{"compound": "dissociative electron attachment to gas-phase GeH3(vinyl) yielding GeH3⁻ and neutral C2H3", "method": "r2SCAN-D4//ωB97X-D3(BJ)", "remark": "not checked against measurements", "thermochemical threshold energy at 0 K [eV]": 1.79}
{"compound": "gas-phase dissociative ionization e⁻ + RhCp(CO)(PMe3) → Rh(CO)(PMe3) + Cp⁺ + 2 e⁻", "method": "r2SCAN-D4//ωB97X-D3(BJ)", "remark": "not checked against measurements", "thermochemical threshold energy at 0 K [eV]": 12.03}
{"compound": "e + GaH3(THF) → GaH2(THF) + H⁻ (dissociative attachment, gas phase)", "system": "thf: tetrahydrofuran", "method": "r2SCAN-D4//ωB97X-D3(BJ)", "remark": "not checked against measurements", "thermochemical threshold energy at 0 K [eV]": 2.76}
{"compound": "gas-phase dissociative electron attachment e⁻ + AlMe → Al + CH3⁻", "method": "B2GP-PLYP-D3(BJ)//ωB97X-D3(BJ)", "remark": "not checked against measurements", "thermochemical threshold energy at 0 K [eV]": 3.01}